Simulation summary

NH$_3$* → NH$_2$* + H* on Rh(211) precovered with 2.8 CH$_2$CHCH$_2$/nm², in-plane cell area 1.07 nm²; harmonic transition-state theory on rev-vdW-DF2 (remark: this method missed its lab check on clean surfaces' barriers); log10 of the forward rate constant in s⁻¹ at 200 °C: 1.9; log10 of the forward rate constant in s⁻¹ at 300 °C: 3.8; log10 of the forward rate constant in s⁻¹ at 400 °C: 5.2; log10 of the backward rate constant in site⁻¹ s⁻¹ at 300 °C and unit coverages: 2.7; log10 γ (reaction probability per gas-phase collision with the surface, no blocking by the layer, 300 °C): -4.9
the reaction MoO2Cl2* → MoOCl2* + O* on Mo(321) precovered with 12.6 NH per nm², 1.11 nm² cell; harmonic transition-state theory on rev-vdW-DF2 (remark: this method missed its lab check on clean surfaces' barriers; a bond is so stretched that an adsorbate may be little more than its pieces; it may split as it lands; the barrier may be far too high, as the path may not begin at the reactant's lowest pose; the layer rearranges into a higher form than its reference, and a lower one may exist; the barrier may be far too high, as the top wasn't joined to the reactant; no saddle, as the path falls straight to the products; may be too fast, as any rise to the separated fragments isn't counted); log10 of the forward rate constant in s⁻¹ at 200 °C: 5.3; log10 of the forward rate constant in s⁻¹ at 300 °C: 6.6; log10 of the forward rate constant in s⁻¹ at 400 °C: 7.5
the reaction (CH3)2NNH2* → N(CH3)2* + NH2* on Ir(111) precovered with 7.8 NH per nm², 1.03 nm² cell; harmonic transition-state theory on optB88-vdW//rev-vdW-DF2 (remark: the same calculation in rev-vdW-DF2 missed its lab check on clean surfaces' barriers; the layer has a lower arrangement that the search missed; may be too fast, as any rise to the separated fragments isn't counted); log10 of the forward rate constant in s⁻¹ at 200 °C: 2.8; log10 of the forward rate constant in s⁻¹ at 300 °C: 4.2; log10 of the forward rate constant in s⁻¹ at 400 °C: 5.2
transformation of [CH$_3$][N]1[Si]2[N]([CH$_3$])[C]12[CH$_3$]* to cyclo[C(CH$_3$)N(CH$_3$)SiN(CH$_3$)]* on a Ru(10$\bar{1}$1) slab; harmonic transition-state theory on optB88-vdW//rev-vdW-DF2 (remark: the same calculation in rev-vdW-DF2 missed its lab check on barriers; a bond is so stretched that an adsorbate may be little more than its pieces; further bonds break past the saddle); log10 of the forward rate constant in s⁻¹ at 200 °C: 11.2; log10 of the forward rate constant in s⁻¹ at 300 °C: 11.6; log10 of the forward rate constant in s⁻¹ at 400 °C: 11.8